First-principles data

We ran PET-OMat-S (machine-learned potential) on rhombohedral LiFeC2O6 in R32, #155 and found that its V/N is 10.1 Å³/atom.
We ran DFT (PBE) on monoclinic hafnium oxide (+3.6% shear deformation between [001] and [010]) and found that its conduction-band effective mass is 1.47 m₀.